At the GGA-PBE level, Al3AsSb2 [P3m1, No. 156] shows a hole effective mass mh* harmonically averaged over directions of 0.220 mₑ. According to DFT-LDA, InO4ScZn [R3m, No. 160] (+4.5% shear deformation between [0001] and [1-100]) (remark: doubtful) has a hole effective mass mh* harmonically averaged over directions of 1.113 mₑ. According to GGA-PBE, silver aluminium oxide (AgAlO2) [R3m, No. 160] (under 1.5 GPa) (remark: doubtful) has a hole effective mass mh* harmonically averaged over directions of 1.356 mₑ. According to r²SCAN, Au2ZnSiSe4 [I-4] (remark: doubtful: the gap is so narrow that the bands may be inverted) has a hole effective mass mh* harmonically averaged over directions of 0.134 mₑ. At the GFN1-xTB (tight binding) level, ordered Si2.5Ge0.5N4 [Pm, No. 6] (biaxially strained by +3% in the (001) plane) shows a hole effective mass mh* harmonically averaged over directions of 1.839 mₑ, a total energy per atom referenced to zero strain of 19.98 meV/atom and a mean in-plane stress σ∥ (positive = tensile) of 9.012 GPa. At the r²SCAN level, AgSeTl [Pnma, No. 62] (remark: doubtful) shows a hole effective mass mh* harmonically averaged over directions of 0.606 mₑ. At the r2SCAN+rVV10 level, ordered W0.75Mo0.25Se2 [Imm2, No. 44] ((001) in-plane biaxial strain of +1%, no out-of-plane cell relaxation) shows a hole effective mass mh* harmonically averaged over directions of 0.827 mₑ. According to rSCAN, cubic perovskite yttrium monoaluminate has a hole effective mass mh* harmonically averaged over directions of 0.761 mₑ. According to GGA-PBE, Ca4ZnO5 [I4/mmm] (+0.8% uniaxial strain along [001]) (remark: doubtful) has a hole effective mass mh* harmonically averaged over directions of 1.102 mₑ. According to GGA-PBE, AlO4RbSi [P63, No. 173] (uniaxially strained by +3% along [11-20], zero transverse strain) (remark: doubtful) has a hole effective mass mh* harmonically averaged over directions of 1.937 mₑ. At the GGA-PBEsol level, KLaO4Ti [I4mm, No. 107] shows a hole effective mass mh* harmonically averaged over directions of 2.032 mₑ. At the optB88-vdW level, karrooite (MgTi2O5) [Cmcm] (+1% biaxial strain in the (100) plane) (remark: doubtful) shows a hole effective mass mh* harmonically averaged over directions of 1.115 mₑ. According to r²SCAN, AlGaIn2O6 [R3, No. 146] has a hole effective mass mh* harmonically averaged over directions of 1.901 mₑ. According to GGA-PBE, O9Pb2SnTi3 [P-3m1, No. 164] has a hole effective mass mh* harmonically averaged over directions of 0.423 mₑ. At the GFN1-xTB (tight binding) level, willemite-II trisilicon tetranitride [I-43d, No. 220] (+3.38% shear deformation between [001] and [110]) (remark: doubtful) shows a hole effective mass mh* harmonically averaged over directions of 2.293 mₑ. At the SCAN level, HfNi2Sn2Zr [R3m, No. 160] (uniaxially strained by +2% along [0001]) shows a hole effective mass mh* harmonically averaged over directions of 0.515 mₑ, a total energy per atom referenced to zero strain of 4.434 meV/atom and a stress along the uniaxial loading direction (positive for tension) of 3.837 GPa. According to GGA-PBEsol, La2O7Pt2 [Fd-3m, No. 227] has a hole effective mass mh* harmonically averaged over directions of 1.546 mₑ. At the GGA-PBEsol level, ordered Mg0.2Zn0.8O [I-4, No. 82] (biaxially strained by +1% in the (001) plane) shows a hole effective mass mh* harmonically averaged over directions of 0.551 mₑ, a total energy per atom referenced to zero strain of 0.652 meV/atom and a mean in-plane stress σ∥ (positive = tensile) of 0.928 GPa. According to mBJ, Be2ZnH6 [C222] (remark: doubtful) has a hole effective mass mh* harmonically averaged over directions of 2.574 mₑ. According to GGA-PBEsol, rubidium tetrachloroferrate(III) (RbFeCl4) [P4/mmm, No. 123] has a hole effective mass mh* harmonically averaged over directions of 0.624 mₑ. According to GLLB-SC, wurtzite tin monocarbide (biaxially strained by +0.75% in the (0001) plane) has a hole effective mass mh* harmonically averaged over directions of 0.152 mₑ. At the GGA-PBEsol level, cesium monosilicide (CsSi) [I41/acd, No. 142] shows a hole effective mass mh* harmonically averaged over directions of 1.183 mₑ. According to GGA-PBE, Al2Ga2InP5 [R3m, No. 160] ((11-20) in-plane biaxial strain of +3%, no out-of-plane cell relaxation) has a hole effective mass mh* harmonically averaged over directions of 0.254 mₑ, a total energy per atom referenced to zero strain of 21.55 meV/atom and a mean in-plane stress σ∥ (positive = tensile) of 4.836 GPa. According to GGA-PBEsol, Ca2O6TiZr [P4mm, No. 99] (remark: doubtful) has a hole effective mass mh* harmonically averaged over directions of 1.500 mₑ. At the GGA-PBEsol level, ScGaN2 [P2/m] shows a hole effective mass mh* harmonically averaged over directions of 0.508 mₑ. At the PBEsol+D3(BJ) level, ordered Si0.5Ge2.5N4 [Pm, No. 6] ((001) in-plane biaxial strain of +3%, no out-of-plane cell relaxation) shows a hole effective mass mh* harmonically averaged over directions of 1.273 mₑ. At the PBEsol+D3 level, Cd3S3SeZn [R3m, No. 160] shows a hole effective mass mh* harmonically averaged over directions of 0.302 mₑ, a Hill-averaged shear modulus GH of 18.24 GPa, an aggregate Young's modulus Y (VRH) of 50.72 GPa, a c11 of 105.3 GPa and a c12 of 62.61 GPa. At the BLYP level, ordered AlAs0.75Sb0.25 [Cm, No. 8] shows a hole effective mass mh* harmonically averaged over directions of 0.235 mₑ. According to WC, AlInO3 [R3m, No. 160] (remark: doubtful) has a hole effective mass mh* harmonically averaged over directions of 1.493 mₑ. At the r²SCAN level, ordered Hf0.5Ti0.5O2 [Pc, No. 7] (uniaxially strained by -0.75% along [001]) (remark: doubtful) shows a hole effective mass mh* harmonically averaged over directions of 1.331 mₑ. At the r2SCAN+D3(BJ) level, As5Ga6P [Cm, No. 8] ((001) in-plane biaxial strain of -2.25%, no out-of-plane cell relaxation) shows a hole effective mass mh* harmonically averaged over directions of 0.147 mₑ. According to GGA-PBEsol, a nanosheet of ordered HfSe1.5S0.5 (uniaxial strain εxx = -1.6%, x ∥ shortest lattice vector) has a hole effective mass mh* harmonically averaged over directions of 0.164 mₑ, a total energy per atom referenced to zero strain of 2.748 meV/atom and a σ2D (uniaxial, tensile positive) of -1.246 N/m.